Calculated properties

According to PBE, SrI2 (space group Fm-3m) (-1.5% biaxial strain in the (001) plane) (remark: doubtful) has an electron effective mass of 0.53 m0.
At the rSCAN level, Al6P5As (space group No. 156) (P = 3 GPa) shows an electron effective mass of 0.32 m0.
According to PBE, YSc2InN4 (space group No. 139) has an electron effective mass of 0.32 m0.
At the PBEsol level, CdMnSe2 (space group Cm) (-1.6% biaxial strain in the (010) plane) shows an electron effective mass of 0.17 m0.
At the GLLB-SC level, Ta2O5 (space group No. 65) (under biaxial strain of +2% in the (100) plane, other dimensions fixed) (remark: doubtful) shows an electron effective mass of 0.59 m0.
At the PBE level, CsLiZnF4 (space group P4/mmm) (at 2 GPa) shows an electron effective mass of 0.54 m0.
At the PBE level, Ga4AlPAs4 (space group No. 8) (biaxial ε∥ = +1.5%, (001) plane) shows an electron effective mass of 0.06 m0.
According to mBJ, GaAl2B2As5 (space group No. 44) (uniaxial [100] strain of -3%) has an electron effective mass of 0.39 m0.
According to PW91, Cd4PTe2Br (space group No. 25) (uniaxial [100] strain of +1.6%) has an electron effective mass of 0.07 m0.
According to PBE, CdGa2O4 (space group No. 160) has an electron effective mass of 0.21 m0.
At the PBEsol level, a sheet of MoS2 (isotropic in-plane strain of +2.4%) shows an electron effective mass of 0.39 m0.
At the PBE level, YAlO3 (space group I4/mcm) shows an electron effective mass of 0.67 m0.